With DFT (PBEsol), we obtain for the CuNi(001) surface (space group #12) (17.0-Å-thick slab) a mean nearest-neighbour (NN) spacing of 2.435 Å, a height difference between the highest and lowest nuclei in the film of 15.79 Å and a shortest interatomic distance of 2.415 Å. Calculations on the YB2C2(101) surface (space group #140) (8.5-Å-thick slab) with r2SCAN meta-GGA yield a mean nearest-neighbour (NN) spacing of 1.699 Å, a height difference between the highest and lowest nuclei in the film of 7.078 Å and a shortest interatomic distance of 1.406 Å. Calculations on the CoRuY2(110) surface (space group #225) (7.1-Å-thick slab) with DFT (PBEsol) yield a mean nearest-neighbour (NN) spacing of 2.800 Å, a height difference between the highest and lowest nuclei in the film of 4.815 Å and a shortest interatomic distance of 2.702 Å. Calculations on the AgZrHf(100) surface (space group #107) (4.8-Å-thick slab) with r2SCAN meta-GGA yield a mean nearest-neighbour (NN) spacing of 2.890 Å, a height difference between the highest and lowest nuclei in the film of 3.599 Å and a shortest interatomic distance of 2.801 Å. Calculations on a sheet of SiP (space group R3m) (1 layer) with HSE06+D3 yield a mean nearest-neighbour (NN) spacing of 2.254 Å, a z_max − z_min of the atomic positions of 4.359 Å and an a of 3.499 Å. Calculations on the In6Au7Sb2(10-10) surface (space group #164) (7.9-Å-thick slab) with r2SCAN meta-GGA yield a mean nearest-neighbour (NN) spacing of 2.736 Å, a height difference between the highest and lowest nuclei in the film of 6.823 Å and a shortest interatomic distance of 2.703 Å. With r2SCAN meta-GGA, we obtain for the PdMoTa2(110) surface (space group #123) (6.9-Å-thick slab) a mean nearest-neighbour (NN) spacing of 2.686 Å, a height difference between the highest and lowest nuclei in the film of 4.521 Å and a shortest interatomic distance of 2.651 Å. Calculations on the Al3Pd2PtZr3(10-10) surface (space group #189) (11.9-Å-thick slab) with r2SCAN meta-GGA yield a mean nearest-neighbour (NN) spacing of 2.636 Å, a height difference between the highest and lowest nuclei in the film of 10.39 Å and a shortest interatomic distance of 2.559 Å.